elementary step cyclo[C(C(CH₂)(CH₃))CHCHC(CH₃)(O)CHCH]* + O* -> cyclo[C(C(CH)(CH₃))CHCHC(CH₃)(O)CHCH]* + OH* on the Ru(101̄1) surface; rev-vdW-DF2; carbon-hydrogen distance in the activated complex (bond being broken) 1.47 angstrom; forming H-O bond distance at the TS 1.38 angstrom; magnitude of the TS imaginary frequency with the slab atoms held fixed 1563 cm^-1; transition-state net Bader charge of the adsorbate -1.80 e; ZPE correction to the forward barrier -0.15 eV